Task: estimate the r²SCAN+rVV10 result for the reaction As-Se + H2 → As-H + H-Se of one molecule with one As-Se bond in amorphous-phase As2Se3 (unreacted molecule beside one As–Se bond (2.44 Å, chosen for a low saddle-point energy), As under attack 3-fold coordinated by Se, leaving Se 2-fold by As at 84° to the bond) (remark: a learned potential made the glass).
Answer: d(As–Se) between the attacked and leaving atoms 2.44 Å, distance of the molecule's attacking hydrogen atom from the attacked arsenic atom 3.70 Å, attacking hydrogen–transferred hydrogen separation 0.75 Å and leaving Se–transferred H separation 3.11 Å